formula; space group; system; lab value; theory; remark; result
3C-SiC; -; zinc atom occupying a silicon lattice site, net spin 2 μB at charge 0 and 1 μB at charge -1; -; HISS; this method missed its lab check; "(0/-) acceptor level above the valence band 1.01 eV; (0/-) acceptor level below the conduction band 1.74 eV"
bixbyite In2O3; -; indium vacancy complexed with a nitrogen atom occupying an oxygen lattice site, on the In site with 6 O neighbours at a mean 2.19 Å, net spin 0 μB at charge +2 and 1 μB at charge +1; -; DD-r²SCAN; "it has rearranged away from the named sites; one charge is never the lowest (negative U)"; "(2+/+) double donor level above the valence band 2.70 eV; (2+/+) double donor level below the conduction band 0.82 eV"
zinc-blende AlAs; -; copper atom occupying an aluminum lattice site, in its lowest form at each charge; -; DD-r²SCAN; "the spin is unsure; not checked against measurements"; "(0/-) acceptor level above the valence band 0.61 eV; pressure coefficient of ε(0/-1) − EV 3 meV/GPa; pressure coefficient of the depth of the (0/-1) charge transition level below the conduction band edge -22 meV/GPa"
an extra Ni atom in hydrogenated amorphous carbon (a-C:H) with 36% H; -; mean over cells' lowest sites; -; r²SCAN+rVV10 on r²SCAN geometries; "not checked against measurements; the glass is a bond-switching model; charge or spin leaves the guest in some cells; an electronic state is unsure; inside a band"; (2+/+) double donor level above the valence band -1.45 eV
hexagonal GaN; -; fluorine in an interstitial position complexed with an iron atom occupying a gallium lattice site, net spin 3 μB at charge +1 and 4 μB at charge 0, in a metastable form at charge +1; -; r²SCAN; "the same atoms are lower as another defect; the pair isn't bound at some charges; one charge would lose its carrier to a band; this method missed its lab check"; "(+/0) donor level above the valence band -0.06 eV; (+/0) donor level below the conduction band 2.43 eV"
AlSb; F-43m; Ca on Al's site; -; r²SCAN+rVV10 with HSE06 band edges; "spin-orbit coupling matters here, and is left out; this method missed its lab check"; "(0/-) acceptor level above the valence band 0.39 eV; (0/-) acceptor level below the conduction band 1.37 eV"
ordered Hf0.5Zr0.5O2; Pc; tungsten atom occupying a hafnium lattice site complexed with a lanthanum atom occupying a hafnium lattice site, an ordered alloy, in its lowest form at each charge; -; r²SCAN; not checked against measurements; "(+/0) donor level above the valence band 2.63 eV; pressure coefficient of ε(+1/0) − EV 3 meV/GPa; pressure coefficient of the depth of the (+1/0) charge transition level below the conduction band edge 10 meV/GPa"
beta-Si3N4; P63/m; Hf on Si's site next to Mg on Si's site, net spin 1 μB at charge -1 and 0 μB at charge -2; -; HSE; -; "(-/2-) double acceptor level above the valence band 1.54 eV; (-/2-) double acceptor level below the conduction band 4.23 eV"
Dy2O3; Ia-3; cobalt in an interstitial position; -; G0W0@r²SCAN + r²SCAN relaxation energies; "a lower state may be missing; less sure for a partly filled d or f shell; a charge may not be stable; an unsure finite-size correction; the carriers may be the host's own; the host's gap may be too narrow; not converged with the cell's size; not checked against measurements"; (4+/3+) transition level above the valence band 0.16 eV
ordered Mg0.125Zn0.875Se; F-43m; lithium in an interstitial position, an ordered alloy; -; r²SCAN with HSE06 band edges + a hydrogenic model with r²SCAN's band mass; "a lower state may be missing; the host's gap may be too narrow"; "(+/0) donor level above the valence band 2.47 eV; (+/0) donor level below the conduction band 0.02 eV"
isolated Au adatom on an unsupported BiOCl monolayer; -; -; -; rev-vdW-DF2; "depends on the cell's size; the same atoms are lower as another defect; one charge is never the lowest in HSE06 (negative U); its spin or shape changed in this method; such values missed their lab check"; "(0/-) acceptor level above the valence band 2.41 eV; (0/-) acceptor level below the conduction band 0.34 eV; ε(0/-1) vs. vacuum -5.25 eV"
cubic SrTiO3; Pm-3m; arsenic atom occupying an oxygen lattice site; -; HSE; "an unsure finite-size correction; the host's gap is unsure; not checked against measurements"; "(7+/5+) transition level above the valence band 0.91 eV; (7+/5+) transition level below the conduction band 2.42 eV"
baddeleyite-type HfO2; -; lithium in an interstitial position complexed with a lanthanum atom occupying a hafnium lattice site, in its lowest form at each charge; -; HSE; not checked against measurements; "(+/0) donor level above the valence band 0.63 eV; pressure coefficient of ε(+1/0) − EV -9 meV/GPa; pressure coefficient of the depth of the (+1/0) charge transition level below the conduction band edge 9 meV/GPa"
ZrSiO4; I41/amd; Cr on Si's site; -; G0W0@r²SCAN + r²SCAN relaxation energies; "less sure for a partly filled d or f shell; the host's gap may be too narrow; not converged with the cell's size; not checked against measurements"; (2+/+) double donor level above the valence band 1.77 eV
ordered Ga0.25Al0.75P; P-43m; iron atom occupying an aluminum lattice site, an ordered alloy; -; DD-RSH-CAM; "less sure for a partly filled d or f shell; this method missed its lab check"; "(0/-) acceptor level above the valence band 1.18 eV; (0/-) acceptor level below the conduction band 1.28 eV"
B3 AlP; -; rhodium atom occupying an aluminum lattice site; -; r²SCAN with HSE06 band edges + a polaron self-interaction correction; less sure for a partly filled d or f shell; "(+/0) donor level above the valence band 0.93 eV; (+/0) donor level below the conduction band 1.36 eV"
beta-Ga2O3; C2/m; Cd on Ga's site, on the Ga site with 6 O neighbours at a mean 2.00 Å, net spin 2 μB at charge +1 and 1 μB at charge 0; -; DD-r²SCAN; -; "(+/0) donor level above the valence band 1.29 eV; (+/0) donor level below the conduction band 4.25 eV"
sinoite (Si2ON2); -; tungsten atom occupying a silicon lattice site; -; HSE; "spin-orbit coupling matters here, and is left out; less sure for a partly filled d or f shell; a charge may not be stable; the carriers may be the host's own; the host's gap may be too narrow"; "(3-/4-) transition level above the valence band 6.53 eV; (3-/4-) transition level below the conduction band 0.07 eV"
cubic CdTe; -; silver atom occupying a cadmium lattice site, net spin 1 μB at charge 0 and 0 μB at charge -1; CdTe (F-43m): defect level above the valence band = 0.107 eV (for Ag, acceptor, Cd site), defect level above the valence band = 0.108 eV (for Ag, acceptor); HSE; -; "(0/-) acceptor level above the valence band 0.16 eV; (0/-) acceptor level below the conduction band 1.36 eV"
GaAl7N8; Cm; B on Ga's site, an ordered alloy; -; r²SCAN with HSE06 band edges + a polaron self-interaction correction; the host's gap may be too narrow; "(+/0) donor level above the valence band 0.79 eV; (+/0) donor level below the conduction band 4.44 eV"
diamond cubic Si; Fd-3m; Pt on Si's site next to Se on Si's site, in its lowest form at each charge; -; HSE; -; "(2+/+) double donor level above the valence band 0.30 eV; pressure coefficient of ε(+2/+1) − EV -1 meV/GPa; pressure coefficient of the depth of the (+2/+1) charge transition level below the conduction band edge -17 meV/GPa"
Ni_i in a-SiBCN:H (8% H); -; mean over cells' lowest sites; -; DD-PBE0 on r²SCAN geometries; "not checked against measurements; the glass is a bond-switching model; the guest binds to a flaw of the glass in some cells"; (0/-) acceptor level above the valence band 2.95 eV
BN; F-43m; B on N's site, net spin 0 μB at charge +2 and 1 μB at charge +1; -; HISS; "the spin is unsure; this method missed its lab check"; "(2+/+) double donor level above the valence band 0.64 eV; (2+/+) double donor level below the conduction band 6.01 eV"
monoclinic As2Se3; P21/c; Re on As's site, on the 4e site with 3 Se neighbours at a mean 2.43 Å; -; HSE; "a lower state may be missing; spin-orbit coupling matters here, and is left out; less sure for a partly filled d or f shell; a charge may not be stable"; "(2+/+) double donor level above the valence band 0.24 eV; (2+/+) double donor level below the conduction band 1.80 eV"